First-principles data

compound; system; theory; result
aqueous [Al(NH2OH)(OH)(H2O)4]²⁺; "octahedral, singlet, ligand bound by 1 O on N, protonated at amine N; ligand, in any protonation state: hydroxylamine"; ωB97M-V/SMD//B3LYP-D4 with no outer waters; "Al partial atomic charge (IAO) 1.50 e; partial charge of the coordinated NH2OH group in the intrinsic atomic orbital basis 0.25 e; ⟨q_IAO⟩ of the H₂O ligands 0.21 e; IAO charge on the hydroxide ligand -0.59 e; intrinsic atomic orbital (IAO) charge of the most positive hydrogen 0.453 e"
aqueous [Al(NH2OH)(H2O)5]³⁺; "octahedral, singlet, ligand bound by 1 O on N, protonated at amine N; ligand, in any protonation state: hydroxylamine"; ωB97M-V/SMD//B3LYP-D4 with no outer waters; "Al partial atomic charge (IAO) 1.55 e; partial charge of the coordinated NH2OH group in the intrinsic atomic orbital basis 0.30 e; ⟨q_IAO⟩ of the H₂O ligands 0.23 e; intrinsic atomic orbital (IAO) charge of the most positive hydrogen 0.461 e"
[Al(H2P2O7)(H2O)5]+ (solvent: water); "octahedral, singlet, ligand bound by 1 phosphoryl O, protonated at phosphoryl O ×2; ligand, in any protonation state: pyrophosphate"; ωB97M-V/SMD//B3LYP-D4 with no outer waters; "Al partial atomic charge (IAO) 1.52 e; partial charge of the coordinated H2P2O7 group in the intrinsic atomic orbital basis -1.45 e; ⟨q_IAO⟩ of the H₂O ligands 0.19 e; intrinsic atomic orbital (IAO) charge of the most positive hydrogen 0.458 e"